Computed values

BaLa$_2$MnS$_5$ (space group No. 140), ferromagnetic; HSE06 (remark: doubtful: it includes the strain energy of another functional's geometry); E$_f$ -2.1 eV per atom
Mg$_2$Cu$_3$ZnO$_6$ (space group No. 6); r2SCAN (remark: doubtful: it includes the strain energy of another functional's geometry); E$_f$ -1.6 eV per atom
HfCr$_3$C$_2$N$_2$ (space group No. 166); HSE06 (remark: not the ground state; doubtful); E$_f$ -0.4 eV per atom
LaY$_4$ScO$_9$ (space group No. 8); r2SCAN; E$_f$ -3.8 eV per atom
BaAl$_2$HfO$_6$ (space group No. 148); r2SCAN; E$_f$ -3.4 eV per atom
GdCoGa$_2$ (space group No. 65); MACE-MPA-0 (machine-learned potential); E$_f$ -0.5 eV per atom
Li$_6$WO$_6$ (space group No. 148); HSE06; E$_f$ -2.2 eV per atom
MgAuP (space group P63/mmc); r2SCAN; E$_f$ -0.3 eV per atom
cadmium selenate (space group No. 63); optPBE-vdW; E$_f$ -1.0 eV per atom [measured: CdSeO4 (phase not stated): formation enthalpy -151.3 kcal/mol (298 K)]
PbZn2SnS4 (space group Pmmm); PET-OMat-S (machine-learned potential); E$_f$ -0.3 eV per atom
BaCdZnBi$_2$ (space group No. 36); optB88-vdW (remark: doubtful: it includes the strain energy of another functional's geometry); E$_f$ -0.4 eV per atom
Mn$_2$Fe$_5$Pd (space group No. 99); MACE-MPA-0 (machine-learned potential); E$_f$ 0.1 eV per atom
Ru$_5$InAl$_4$ (space group No. 123); LDA; E$_f$ -0.5 eV per atom
Zr$_2$Rh$_4$CoNi (space group No. 65); MACE-MPA-0 (machine-learned potential); E$_f$ -0.6 eV per atom
SrO (space group P63/mmc); MACE-MPA-0 (machine-learned potential); E$_f$ -2.8 eV per atom [measured: SrO (Fm-3m): formation enthalpy -592 kJ/mol (298 K)]
K$_2$InGaSb$_2$ (space group No. 8); LAK; E$_f$ -0.5 eV per atom
MgAg2SiS2TeSe (space group Cc); TM (remark: doubtful: it includes the strain energy of another functional's geometry); E$_f$ -0.3 eV per atom
Lu$_2$Zn$_3$Si (space group No. 69); HSE06; E$_f$ -0.5 eV per atom
Hg$_6$Cu (space group No. 166); PET-MAD-S 1.6 (machine-learned potential); E$_f$ 0.1 eV per atom
RbKAgP (space group No. 11); LDA (remark: doubtful: it includes the strain energy of another functional's geometry); E$_f$ -0.4 eV per atom
Ti$_3$SbO$_2$ (space group No. 164); WC (remark: doubtful: it includes the strain energy of another functional's geometry); E$_f$ -1.7 eV per atom
La4GeZrO10 (space group Amm2); LDA (remark: doubtful: it includes the strain energy of another functional's geometry); E$_f$ -3.3 eV per atom
Hg$_3$SnSe$_2$Te$_2$ (space group No. 123); LAK (remark: doubtful: it includes the strain energy of another functional's geometry); E$_f$ 0.1 eV per atom
Nb$_2$Fe$_7$ (space group No. 69); PET-OMat-S (machine-learned potential); E$_f$ -0.1 eV per atom
TiTaNiGa$_5$ (space group No. 123); PBEsol; E$_f$ -0.2 eV per atom
zirconium digermanide (space group No. 180); SCAN; E$_f$ -0.6 eV per atom
Pb$_4$H$_8$N$_2$S$_2$ (space group No. 15); HSE06 (remark: doubtful: it includes the strain energy of another functional's geometry); E$_f$ 0.1 eV per atom
Ga$_6$Se$_3$S$_2$ (space group No. 166); PET-OMat-S (machine-learned potential); E$_f$ -0.3 eV per atom
PtIr$_2$NiGe$_4$ (space group No. 6); PET-OMat-S (machine-learned potential); E$_f$ -0.4 eV per atom
diarsenic trioxide (space group No. 160); MACE-MPA-0 (machine-learned potential) (remark: doubtful: it includes the strain energy of another functional's geometry); E$_f$ -1.3 eV per atom [measured: As2O3 (monoclinic (claudetite), P21/c): formation enthalpy -654.8 kJ/mol (298 K)]
SnPb$_5$SeTe$_5$ (space group No. 6); r2SCAN; E$_f$ -0.5 eV per atom
Mg$_3$Hg$_4$Se$_7$ (space group No. 160), R3m ordering, 14% unlike pairs; PBEsol; E$_f$ -0.6 eV per atom